Calculated properties

| crystal | system | functional | remark | result |
|---|---|---|---|---|
| As DB (backed by 2 Ga) near the Al2O3/GaAs(001) interface (As-terminated GaAs) | 0.7 Å into the GaAs from interface 1, the upper As-terminated (001) face of GaAs against Al2O3, total charge 0, reaction: among the atoms of As-H + H2O, a step that breaks As-H and O-H and forms As-As, Al-O and H-H | HISS | one path at one site in one model; a more direct path may be much lower; not checked against measurements | ΔE‡ (forward) 0.56 eV; reverse activation energy 1.15 eV |
| Si₂Ge≡Si• centre near the interface of SiO2 on Si0.5Ge0.5(001) pseudomorphically strained to Si | 0.8 Å into the Si0.5Ge0.5 from interface 2, total charge 0, reaction: Si-H + H′2 → Si-H′ + HH′ | hybrid DFT (HSE06) | one path at one site in one model; this method missed its lab check | ΔE‡ (forward) 2.37 eV; reverse activation energy 2.01 eV; reaction energy 0.36 eV |